- TiV2B4 in Immm: r²SCAN titanium electric field gradient (V_zz) 1.03 ×10²¹ V/m², EFG asymmetry (Ti) 0.56, Ti quadrupolar coupling constant C_Q (absolute value) 6.15 MHz, highest nuclear quadrupole resonance frequency of titanium 1.28 MHz, vanadium electric field gradient (V_zz) 1.97 ×10²¹ V/m², EFG asymmetry (V) 0.94